First-principles data

bare Cu(111) surface against a hydroxylated ZrO2(-111) surface of the monoclinic phase, with 4.5 bridging OH per nm², initial uptake of HfCl4 after the inhibitor acetylacetone (enol) (100 Pa; a layer with a one-molecule gap in each cell wherever it stays), precursor pressure at the surface 10 Pa; transition-state theory on optB88-vdW//r2SCAN+rVV10 (no better than guessing on published processes) (remark: r2SCAN+rVV10 missed its lab check on sticking probabilities; first steps on ideal surfaces, not a film's selectivity; the limits are for a further step that takes 1 s or no time; this approach missed its lab check on selectivity; uptake on Cu(111) may be too high; uptake on ZrO2 may be too high); log10 uptake-rate ratio, Cu(111) over ZrO2, at 150 °C (lower bound): -8.1; log10 uptake-rate ratio, Cu(111) over ZrO2, at 250 °C (lower bound): -9.6; log10 uptake-rate ratio, Cu(111) over ZrO2, at 350 °C (lower bound): -10.6; upper limit of log10 of the uptake rate on Cu(111) over that on ZrO2 at 150 °C: 0.0; upper limit of log10 of the uptake rate on Cu(111) over that on ZrO2 at 250 °C: 0.0; upper limit of log10 of the uptake rate on Cu(111) over that on ZrO2 at 350 °C: 0.0